| Compound | Case | Theory | Shortest interfacial I–Rh bond, adsorbate I to surface Rh [Å] | r(I–H) within the adsorbate [Å] |
|---|---|---|---|---|
| HI adsorbed on Rh(111) precovered with 1.9 acac per nm² | 1.57 nm² cell, acac: acetylacetonate | rev-vdW-DF2 | 2.63 | 1.67 |